Simulation summary

reaction SiF₃-SiH₂SiH₃ + OH⁻ (Si-Si cleavage, aqueous, Si cluster model), 3 further explicit waters, etchant at 1 mol/L, associative path / ωB97M-V/C-PCM//B3LYP-D4 (remark: this method missed its lab check) / ΔGPC relative to isolated reactants (T = 25 °C): -179.1 kJ/mol
Sn–O bond cleavage by HCl in the tin silicate cluster model SnF₃-OSi(OH)₃ in aqueous solution, 3 further explicit waters, etchant at 1 mol/L, its parts already together, a path on which the metal first binds the new group / ωB97M-V/SMD//B3LYP-D4 (remark: this method missed its lab check; includes the metal's uptake of water; the metal may hold too few waters; forms with a further bridge, which can be much lower, were left out) / ΔGPC relative to isolated reactants (T = 25 °C): -138.8 kJ/mol
germanium-silicon bond oxidation by an aqueous etchant of H₂O₂ plus HF in the Ge(SiH₃)₂(OH)-SiH₃ cluster used to model SiGe, 3 further explicit waters, etchant at 1 mol/L, its parts already together, multistep oxidation / LC-ωPBE-D3(BJ)/SMD//B3LYP-D4 (remark: this method missed its lab check) / ΔGPC relative to isolated reactants (T = 25 °C): -424.9 kJ/mol
reaction SiH₂(SiH₃)-SiH₃ + OH⁻ (Si-Si cleavage, aqueous, Si cluster model), 4 further explicit waters, etchant at 1 mol/L, associative path / ωB97M-V/SMD//B3LYP-D4 (remark: this method missed its lab check) / ΔGPC relative to isolated reactants (T = 25 °C): -73.5 kJ/mol
breaking of the Ge-O bond in a cluster model of SiGe oxide, Ge(OH)₃-OSiH₃, on reaction with HF in the aqueous phase, 4 further explicit waters, etchant at 1 mol/L, associative path / LC-ωPBE-D3(BJ)/SMD//B3LYP-D4 (remark: this method missed its lab check) / ΔGPC relative to isolated reactants (T = 25 °C): 27.2 kJ/mol
wet-etch step in which HF in water breaks the Sn-O bond of the SnO₂ cluster model Sn(OH)₃-OSn(OH)₃, 1 further explicit water, etchant at 1 mol/L, a path on which the metal first binds the new group / ωB97M-V/C-PCM//B3LYP-D4 (remark: this method missed its lab check; includes the metal's uptake of water; the metal may hold too few waters; forms with a further bridge, which can be much lower, were left out) / ΔGPC relative to isolated reactants (T = 25 °C): -28.2 kJ/mol
reaction in which peracetic acid oxidizes the Si–Ge bond of the SiGe model cluster SiF₃–Ge(SiH₃)₃ in water, 3 further explicit waters, etchant at 1 mol/L, multistep oxidation / ωB97M-V/SMD//B3LYP-D4 (remark: this method missed its lab check) / ΔGPC relative to isolated reactants (T = 25 °C): -429.0 kJ/mol
rupture of the Si–Si bond in SiH₂(OH)-SiH₃ (a cluster representing silicon) by hydrolysis in aqueous medium with NH₃ as promoter, 3 further explicit waters, etchant at 1 mol/L, associative path / r2SCAN-D4/SMD//B3LYP-D4 (remark: this method missed its lab check) / ΔGPC relative to isolated reactants (T = 25 °C): -90.1 kJ/mol
aqueous reaction of water with the SiGe model cluster Si(GeH₃)(OH)F-GeH₃ that breaks the Si–Ge bond, 3 further explicit waters, in pure water, associative path / PBE0-D3(BJ)/SMD//B3LYP-D4 (remark: this method missed its lab check) / ΔGPC relative to isolated reactants (T = 25 °C): -73.1 kJ/mol
reaction of the HF₂⁻ anion with Sn(OH)₂F–OSn(OH)₃ (model compound for SnO₂) that cleaves the Sn–O linkage in water, 3 further explicit waters, etchant at 1 mol/L, a path on which the metal first binds the new group / ωB97M-V/C-PCM//B3LYP-D4 (remark: this method missed its lab check; includes the metal's uptake of water; the metal may hold too few waters; forms with a further bridge, which can be much lower, were left out) / ΔGPC relative to isolated reactants (T = 25 °C): -172.9 kJ/mol
OH⁻ cleavage of the Si–H bond of SiH(NH₂)₂–H in water, a hydrogen-rich nitride or polysilazane cluster model, 3 further explicit waters, etchant at 1 mol/L, associative path / r2SCAN-D4/SMD//B3LYP-D4 (remark: this method missed its lab check) / ΔGPC relative to isolated reactants (T = 25 °C): -83.0 kJ/mol
the aqueous cleavage of the Al-O bond of AlCl2(H2O)-OAl(OH)2(H2O) (a cluster model of Al2O3) by HF2⁻, 3 further explicit waters, etchant at 1 mol/L, a path on which the metal first binds the new group / LC-ωPBE-D3(BJ)/SMD//B3LYP-D4 (remark: this method missed its lab check; includes the metal's uptake of water; the metal may hold too few waters; forms with a further bridge, which can be much lower, were left out) / ΔGPC relative to isolated reactants (T = 25 °C): -54.9 kJ/mol
cleavage of the Si-N bond in Si(NH₂)₃-NH₂ (a Si3N4 model cluster) by aqueous F⁻, 2 further explicit waters, etchant at 1 mol/L, associative path / LC-ωPBE-D3(BJ)/SMD//B3LYP-D4 (remark: this method missed its lab check) / ΔGPC relative to isolated reactants (T = 25 °C): 7.0 kJ/mol
reaction Si(SiH₃)₂(OH)-SiH₃ + OH⁻ (Si-Si cleavage, aqueous, Si cluster model), 6 further explicit waters, etchant at 1 mol/L, associative path / LC-ωPBE-D3(BJ)/SMD//B3LYP-D4 (remark: this method missed its lab check) / ΔGPC relative to isolated reactants (T = 25 °C): -79.0 kJ/mol
the aqueous cleavage of the Si-N bond of SiF3-N(CH3)2 (a cluster model of SiCN) by HF, 3 further explicit waters, etchant at 1 mol/L, associative path / ωB97M-V/SMD//B3LYP-D4 (remark: this method missed its lab check) / ΔGPC relative to isolated reactants (T = 25 °C): -118.7 kJ/mol
aqueous cleavage of the Si-Si bond of SiH(OSiH3)(SiH3)-SiH3 (a cluster model of silicon's native oxide) by water (helped by NH3), 3 further explicit waters, etchant at 1 mol/L, associative path / ωB97M-V/SMD//B3LYP-D4 (remark: this method missed its lab check) / ΔGPC relative to isolated reactants (T = 25 °C): -77.7 kJ/mol